wurtzite-type GaN with lanthanum substituted on 4.17% of the cation sites (stress-free, one quasi-random Ga46La2N48 cell, uniform polarization reversal through the layered hexagonal structure) was studied in r²SCAN+rVV10, where its mean anion displacement relative to the cations equals 1.282 Å and its path-averaged effective charge of an anion equals -2.97 e. Within PBE0-D3(BJ)//ωB97X-D3(BJ), the gas-phase dissociative electron attachment e⁻ + Si(OH)(OtBu)3 → Si(OH)(OtBu)2 + OtBu⁻ (remark: not checked against measurements) is found to have a thermochemical onset at 0 K of 3.48 eV.